At the r2SCAN level, the recoil ejection of SiH2 from the surface of (2×1)-reconstructed Si(100) surface with one H per dimer atom, to which 0.8 HCl per nm² are then added (recoil group: whole SiH2, direction: outward normal, Si-Si bonds to surface: 2, depth of group's Si below highest atom: 1.78 Å, cell: 1.18 nm², temperature: 0 K) (remark: on a coarse k-mesh that may miss the band edges) shows a calculated slab Eg before the momentum kick of 1.74 eV.
According to rev-vdW-DF2, SiClI_ad → SiCl_ad + I_ad on IrSi (011) (Si-terminated, axes b < a < c) (remark: not checked against measurements) has an energy change of the surface reaction, each species adsorbed on its own of 0.08 eV.
According to RPBE//r2SCAN+rVV10, the reaction O-H* + SiH2(NEt2)2 → O-SiH2(NEt2)* + HNEt2 (first ligand exchange) on OH-terminated amorphous SiO2 (4.1 OH/nm²) (1.45 nm² simulation cell) (remark: r2SCAN+rVV10 missed its lab check on barriers; a higher saddle may lie on the way; one patch of a glass that a learned potential made) has an activation barrier from the adsorbed state of 0.30 eV, a transition-state energy relative to the separated reactants of 0.51 eV and an overall reaction barrier, maximum energy rise from any state to a subsequent state, including product desorption of 0.51 eV.
According to ωB97M-V/C-PCM//B3LYP-D4, NH3-assisted hydrolysis of the Si–O bond in the SiO2 cluster model Si(OH)3-OSiH3 in aqueous solution (associative pathway, 3 additional explicit waters, etchant concentration 1 mol/L) (remark: this method missed its lab check) has a ΔG‡(25 °C, largest rise from reactants or any earlier minimum) of 68.3 kJ mol⁻¹ and a log10 of the reaction rate per bond in 1/s from the Eyring equation at 25 °C with 1 M etchant of 0.8.
According to ωB97M-V/C-PCM//B3LYP-D4 with no outer waters and a literature proton hydration energy, the ligand exchange [Sb(OH)4]⁻ + H⁺ + Cl⁻ → [SbCl(OH)3]⁻ + H2O in water (remark: not checked against measurements, and ωB97M-V/SMD's mean absolute error on binding constants is 8.1 log units) has a log10 equilibrium constant (25 °C) of 15.3.
At the r2SCAN level, Sc solutes at the symmetric Σ11 (113)[1-10] tilt boundary in fcc Ir (1.17 at/nm² of solute) (remark: this method missed its lab check) shows a segregation energy at the most stable site, relative to the most stable site in bulk Ir (negative = bound) of -0.28 eV.
At the PBE0-D3(BJ) level, gaseous PtF shows a total dipole moment of 3.56 D, a HOMO energy, E_HOMO of -7.53 eV, a calculated H-L gap of 3.17 eV, a zero-point vibrational energy of 3.7 kJ mol⁻¹, a standard molar entropy at 298 K of 247 J/(mol K) and a harmonic IR peak position of the most intense band of 614 1/cm.
According to ωB97M-V//ωB97X-D3(BJ), the gas-phase ion-pair formation e⁻ + HfCp(NH2) → Hf(NH2)⁺ + Cp⁻ + e⁻ (remark: not checked against measurements; spin-contaminated) has a thermochemical reaction threshold ΔE(0 K) of 8.78 eV.
According to HSE06, one H atom captured in an O vacancy in a-InSnZnO_x (In:Sn:Zn = 3:1:2) (avg. over sites) (remark: a learned potential made the glass; not checked against measurements) has a vacancy-filling energy per H relative to H2 gas, with charge 0 empty and +1 filled and the Fermi energy at the conduction-band minimum (negative if favorable) of -0.59 eV and a vacancy-filling energy per H relative to H2 gas, with charge +2 empty and +1 filled and the Fermi energy at the conduction-band minimum (negative if favorable) of 0.04 eV.
According to PBEsol on rescaled r2SCAN geometries, a freestanding (110) thin film (t = 1.05 nm) of ruthenium aluminide (RuAl) in No. 221 (thickness: 5 atomic layers, adsorbate: N (ordered, top side only), coverage: 7.9 atoms/nm²) (remark: not checked against measurements) has a surface binding energy per adsorbed N atom with respect to ½ N2 (negative if favourable, not ZPE-corrected) of -0.33 eV.
At the r2SCAN level, monoclinic (P21/c) Hf0.5Zr0.5O2 with Yb on 6.25% of the cation sites and compensating vacancies on 1.56% of the O sites (stress-free, one quasi-random Hf15Zr15Yb2O63 cell) shows a one third of the trace of the static dielectric tensor at fixed strain of 18.6, a lowest principal static κ at fixed strain of 15.6, an intermediate principal value of the clamped static dielectric tensor of 19.4 and a highest principal component of the static clamped-strain permittivity of 20.8.
At the HSE06 ΔSCF on r2SCAN geometries level, the complex formed by an Al substitutional on Zn and a Na substitutional on Zn (Al_Zn–Na_Zn) in zinc oxide (ZnO) (charge 0, atom: Al with 4 O at 1.75 to 1.80 Å, part of the defect) (remark: such values missed their lab check, which had only other elements) shows an Al 2p core-level binding energy shift relative to substitutional Al on the Zn site in charge state +1 of -0.57 eV.
According to rev-vdW-DF2, the reaction Ru(acac)2(CO)2(g) + 6 HCOOH(g) → Ru(s) + 18 CO(g) + 13 H2(g) (acac: acetylacetonate) (remark: this method missed its lab check, putting depositions too far uphill) has an E_elec(products) − E_elec(reactants) of 23.31 eV, a free energy change of the reaction at 200 °C, 1 bar of each gas of 3.57 eV, a free energy change of the reaction at 300 °C, 1 bar of each gas of 0.21 eV and a free energy change of the reaction at 400 °C, 1 bar of each gas of -3.15 eV.
At the HSE06-D3(BJ)//r2SCAN+rVV10 level, the reaction O-H* + Mo(NtBu)2(NMe2)2 → O-Mo(NtBu)2(NMe2)* + HNMe2 (Mo(NtBu)2(NMe2)2 = bis(tert-butylimido)bis(dimethylamido)molybdenum) at a full inhibitor layer of bis(dimethylamino)dimethylsilane (bound by SiMe2(NMe2)2 + H* → SiC4H12N* + C2H7N; 1.8 per nm²) on amorphous Al2O3 with 7.2 OH per nm² (1.11 nm² cell) (remark: not checked against measurements; an unconfirmed saddle; crowded by its periodic images; one patch of a glass that a learned potential made; the slab has a lower form) shows an Ea from the adsorbed state of 1.30 eV.
According to HSE06 on r2SCAN geometries, interstitial H (charge 0; as H on metal; nearest metals Zn at 1.8 Å, Zn at 1.8 Å, Zn at 1.8 Å, In at 2.9 Å and Zn at 3.3 Å) in amorphous mixed oxide of indium, gallium and zinc in the atomic proportions 5:1:6 (remark: not checked against measurements; a learned potential made the glass; the structure isn't a minimum in HSE06; this form is never the stable one in HSE06) has a root-mean-square width of the entire electron spin resonance spectrum arising from indium, gallium and hydrogen hyperfine interactions of 14.3 mT, an overall ESR hyperfine broadening from In, Ga and H nuclei (standard deviation σ, single dominant nucleus excluded) of 10.1 mT and a spin participation ratio (as a fraction of a cell of about 160 atoms) of 0.062.
At the transition-state theory on rev-vdW-DF2//r2SCAN+rVV10 level, the reaction SiH3Cl(g) → SiH2Cl* + H* (dissociative adsorption) at neighbouring atoms of two dimers in one row (bare Ge and bare Ge) on clean Si(001)-(2×1) (2.36 nm² simulation cell) (remark: r2SCAN+rVV10 missed its lab check on barriers; a state with two lone dangling bonds may have a lower, spin-polarized form) shows a common logarithm of the barrier-crossing frequency per free site, in s⁻¹, from the gas at 1 Torr and 400 °C of 0.2, a common logarithm of the barrier-crossing frequency per free site, in s⁻¹, from the gas at 1 Torr and 600 °C of 0.6, a common logarithm of the barrier-crossing frequency per free site, in s⁻¹, from the gas at 1 Torr and 800 °C of 0.9, a common logarithm of the barrier-crossing frequency per free site, in s⁻¹, from the gas at 1 Torr and 1000 °C of 1.1, a log10(k/s⁻¹) from the adsorbed state at 400 °C of 8.1 and a log10(k/s⁻¹) from the adsorbed state at 600 °C of 8.9.
According to ωB97X-D3(BJ), gaseous MoCpMe2 (name: (cyclopentadienyl)dimethylmolybdenum) (remark: a ground state's spin is unsure) has a zero-point energy of 4.219 eV.
At the ωB97M-V//ωB97X-D3(BJ) level, the gas-phase ion-pair process e⁻ + C3F3 → CF2⁺ + C2F⁻ + e⁻ (parent molecule: trifluoropropargyl radical) (remark: not checked against measurements) shows a thermochemical reaction threshold ΔE(0 K) of 12.17 eV.
At the HSE06 level, Mg on Ga's site in free-standing monolayer GaSe (remark: a lower bound, as the guest's own compounds aren't counted; not checked against measurements) shows an E_f(q = 0), Ga-rich, μ_Mg = μ(hcp Mg) of 0.27 eV and an E_f(q = 0), Se-rich, μ_Mg = μ(hcp Mg) of -1.15 eV.
At the r2SCAN+rVV10 level, the reaction Mo(NMe2)4 → Mo(NMe2)3* + NMe2* (Mo(NMe2)4 = tetrakis(dimethylamido)molybdenum) at a full inhibitor layer of butanethiol (bound by BuSH → C4H9* + S* + ½ H2; 2.7 per nm²) on bare W(110) (1.48 nm² cell) (remark: an unconfirmed saddle; the inhibitors move aside, over an unknown barrier) shows a QTAIM charge of the reacting Mo atom at the transition state of 1.79 e and a QTAIM charge of the reacting N atom at the transition state of -1.17 e.
At the r2SCAN level, interstitial H near the interface of amorphous HfO2 on amorphous In3GaZn2O8 (7.0 Å into the amorphous In3GaZn2O8 from interface 2, bonded to 1 O at charge +1, bonded to 2 In at charge -1) (remark: one site in one model; one charge is only metastable; its depth differs with its charge; the same calculation in HSE06 missed its lab check) shows a (+1/-1) charge transition level above the VBM of amorphous In3GaZn2O8 of 2.22 eV.
According to optB86b-vdW on r2SCAN geometries, Al impurity in zirconium diboride (ZrB2) in No. 191 (chemical-potential range limited by precipitation of the pure elements or by vacancies forming spontaneously, without other compounds as competing phases) (remark: not checked against measurements; may not be converged with the cell's size; this route is in doubt) has a Zr-rich equilibrium activation enthalpy of interstitial diffusion, with its most stable site as the zero of energy of 10.25 eV and a B-rich equilibrium activation enthalpy of interstitial diffusion, with its most stable site as the zero of energy of 11.63 eV.
According to HSE06 on r2SCAN geometries, an O atom (bonded to 2 In and 2 Zn; 3.51 Å from the defect) at an O vacancy holding one H (charge +1; as H on metal; the missing O was bonded to 2 In and 2 Zn; nearest metals Zn at 1.8 Å, Zn at 1.9 Å, In at 2.2 Å, In at 2.6 Å and Ga at 3.4 Å) in amorphous mixed oxide of indium, gallium and zinc in the atomic proportions 2:1:2 (remark: such values missed their lab check; a learned potential made the glass) has a ¹⁷O NMR quadrupolar coupling parameter C_Q of -1.12 MHz.
According to r2SCAN+rVV10 on r2SCAN geometries, brittle cleavage on a (100) plane containing an interstitial hydrogen layer in molybdenum (Mo) in No. 229 (hydrogen sheet concentration 20.14/nm², equivalent to 2 in each primitive planar cell, neutral supercell, split at an interlayer distance of 1.58 Å) (remark: not checked against measurements; may depend on the slab's thickness; r2SCAN probably overstates the clean faces' magnetism) has a relaxed work of separation W_sep (both surfaces combined) of 4.48 J/m^2.
According to PBEsol, wurtzite ZnO with Mg on 50% of the cation sites ((0001) film at +3% biaxial strain, one quasi-random Zn24Mg24O48 cell) (remark: not checked against measurements) has an electromechanical coupling factor kt² of 42.8 %.
According to DD-RSH-CAM, a Si substitutional on O (Si_O) in monoclinic hafnia (Wyckoff position 4e, coordinated by 3 Hf and 1 O at an average distance of 2.19 Å) has a highest stable charge q of 6 e and a lowest stable net charge of -4 e.
According to CCSD(T)//ωB97X-D3(BJ), the gas-phase dissociative electron attachment e⁻ + SnMeI → SnI + CH3⁻ (remark: not checked against measurements) has a thermochemical reaction threshold ΔE(0 K) of 2.24 eV.
At the transition-state theory on r2SCAN+rVV10 level, the reaction Ru(tmm)(CO)3 → Ru(tmm)(CO)2* + CO* (Ru(tmm)(CO)3 = tricarbonyl(trimethylenemethane)ruthenium) at a full inhibitor layer of methanesulfonic acid (bound by MeSO3H → CH3SO3* + ½ H2; 5.4 per nm²), less one molecule per cell, on bare Cu(111) slab (10 Pa gas pressure, 1.48 nm² cell) (remark: not checked against measurements; from a constrained structure, not a true saddle; the inhibitors move aside, over an unknown barrier; the product can fall back, so it assumes a further step that takes 1 s; the reference layer relaxed to a lower form; with estimated vibrations) shows a log10(r_net / s⁻¹) per site at 150 °C, competing reactions neglected of -16.6, a log10(r_net / s⁻¹) per site at 250 °C, competing reactions neglected of -15.8 and a log10(r_net / s⁻¹) per site at 350 °C, competing reactions neglected of -15.3.
According to ωB97M-V/C-PCM//B3LYP-D4, the aqueous oxidation of the Ge-Ge bond of GeHF2-GeH3 (a cluster model of germanium) by HO2⁻ (3 further explicit waters, etchant at 1 mol/L, multistep oxidation) (remark: this method missed its lab check; no saddle was found, so a constrained structure stands in for it; in ωB97M-V/SMD it lies below a neighboring minimum, so is no barrier from that side) has a G_rel of the 1st TS (forming Ge–O bond, 25 °C, zero at separated reactants) of 23.5 kJ mol⁻¹.
According to harmonic transition-state theory on optB88-vdW//rev-vdW-DF2, breakup of surface-bound N2 into 2 adsorbed N on CoSi2(111) terminated by Si (remark: the same calculation in rev-vdW-DF2 missed its lab check on barriers; the surface itself rearranges; a much lower path may exist) has a log10(kf/s⁻¹) at 200 °C of -13.2, a log10(kf/s⁻¹) at 300 °C of -9.3, a log10(kf/s⁻¹) at 400 °C of -6.6, a log₁₀(k_−1/s⁻¹), reverse step, per site with θ = 1 for each reacting adsorbate, T = 300 °C of 2.3 and a reactive sticking coefficient at 300 °C (log10) of -21.4.
At the r2SCAN level, the P self-interstitial (P_i) in gallium phosphide (GaP) (charge +1, Cs symmetry, atom: the defect's P, with 2 P and 1 Ga as neighbours) (remark: further local modes may be missing) shows an on-site force constant along the stiffest axis (all other atoms fixed) of 15.7 eV/Å², a second-largest eigenvalue of the single-atom Hessian (all other atoms frozen) of 15.4 eV/Å² and a smallest eigenvalue of the on-site force-constant matrix with all other atoms held fixed of 8.66 eV/Å².
According to optB88-vdW//rev-vdW-DF2, NbZn16 in No. 63 (remark: not checked against measurements) has an E_form of -0.03 eV/atom.